DFT results

Crystal, Space group, Functional, Result
BaZn3Al3, P21/m, r2SCAN, lightness in the CIE L*a*b* color space 85; CIE a* 0.00; CIELAB yellow-blue coordinate b* -1; chroma (C*ab) 1
Co2Mn3Sn(PO4)6, P1, HSE06, calculated VBM–CBM gap 1.95 eV
Zr2FeNiSb2, R3m, r2SCAN+SOC, spin-splitting energy ΔE (VB) 0.00 meV; valence-band spin-splitting constant 0.09 eV Å; conduction-electron spin splitting 6 meV
MgFeVO4, P41, r2SCAN+U, Fe 3d orbital occupancy per atom 5.7; DOS-weighted average of E − E_VBM over occupied Fe 3d states -6.89 eV; V 3d orbital occupancy per atom 3.1; DOS-weighted average of E − E_VBM over occupied V 3d states -2.51 eV; O 2p orbital occupancy per atom 5.2; DOS-weighted average of E − E_VBM over occupied O 2p states -4.28 eV
VNiRuGe, I-4m2, r2SCAN, spectral reflectance R(λ) at 450 nm 60 %; spectral reflectance R(λ) at 550 nm 56 %; spectral reflectance R(λ) at 633 nm 56 %; spectral reflectance R(λ) at 650 nm 55 %
AgSb2, P-3m1, r2SCAN+rVV10, electronic density of states N(EF) with SO coupling 0.40 per eV per atom
Ca2Cu4Ga3, Cmce, r2SCAN, average net Bader charge per Ca atom 1.34 e; average net Bader charge per Cu atom -0.48 e; average net Bader charge per Ga atom -0.25 e
akimotoite (MgSiO3), R-3, r2SCAN, energy separation between the two highest valence bands 0.00 eV
CsAgPb2Cl6, P1, r2SCAN+rVV10, energy separation between the two highest valence bands 0.29 eV
ordered CdTe0.75S0.25, Pmm2, r2SCAN+rVV10, elastic stiffness constant C11 70.3 GPa; elastic stiffness constant C12 28.3 GPa; elastic stiffness constant C13 40.7 GPa; elastic stiffness constant C22 71.9 GPa; elastic stiffness constant C23 40.9 GPa; elastic stiffness constant C33 55.6 GPa
Pd5Cu2In, I4/mmm, r2SCAN, average net Bader charge per Pd atom -0.25 e; average net Bader charge per Cu atom 0.23 e; average net Bader charge per In atom 0.78 e
Fr4Rb3F8, C2/m, r2SCAN, volume 28.1 Å3/atom
SrPdIO6, C2, HSE06, largest magnitude of the magnetisation integrated over one Pd-centred atomic sphere 0.57 μB; largest magnitude of the magnetisation integrated over one O-centred atomic sphere 0.12 μB
Ti2FeAl2, I41/amd, r2SCAN, plasma energy 1.47 eV; rms band velocity at the Fermi level 2.54 ×10⁵ m/s; ρλ 60.4 ×10⁻¹⁶ Ω m²; minimum plasma frequency 0.93 eV; maximum Drude plasma frequency 1.68 eV; best-axis ρλ 48.2 ×10⁻¹⁶ Ω m²
NiInO3, Pnma, r2SCAN+U, Ni 3d orbital occupancy per atom 8.1; Ni 3d-band center vs. EF (occupied states) -3.66 eV; In 5s orbital occupancy per atom 0.6; In 5s-band center vs. EF (occupied states) -5.45 eV; In 5p orbital occupancy per atom 0.7; In 5p-band center vs. EF (occupied states) -4.03 eV
Sr2YZrO6, P21/c, r2SCAN, saturation magnetization 0.079 T; P(EF) -100 %
YPdAs, P-62m, r2SCAN, distance between the nearest palladium and arsenic atoms 2.63 Å; distance between the nearest yttrium and arsenic atoms 2.85 Å
La4SnTe2Se, P2/m, r2SCAN+rVV10, "ε″ (interband, 0.5 eV) 14; ε″ (interband, 0.75 eV) 5.7; ε″ (interband, 1 eV) 3.8; ε″ (interband, 1.25 eV) 4.3; ε″ (interband, 1.5 eV) 6.6; ε″ (interband, 2 eV) 7.5"
Na3Li3MnBr8, R-3m, r2SCAN+U+rVV10, avg. Bader vol. (Na) 9.2 Å^3; avg. Bader vol. (Li) 3.9 Å^3; avg. Bader vol. (Mn) 12.3 Å^3; avg. Bader vol. (Br) 38.4 Å^3
Ba3MgH8, P63mc, r2SCAN+SOC, spin-splitting energy ΔE (VB) 0.00 meV; conduction-electron spin splitting 0.00 meV
C8H20N2O10, P21/c, r2SCAN+rVV10, energy separation between the two highest valence bands 0.00 eV
BaO, P63/mmc, r2SCAN, average net Bader charge per Ba atom 1.47 e; average net Bader charge per O atom -1.47 e
KSr2AcTe4, P2/m, r2SCAN+rVV10, energy above the ground-state hull 34 meV atom⁻¹; E_coh per atom 4.20 eV/atom; mass per unit volume 5.16 g/cm³; formation energy per atom including spin-orbit coupling -1.859 eV/atom
Ba2AgGa3, Fmmm, r2SCAN, Ga 4p orbital occupancy per atom 2.7; Ga 4p-band center vs. EF (occupied states) -1.93 eV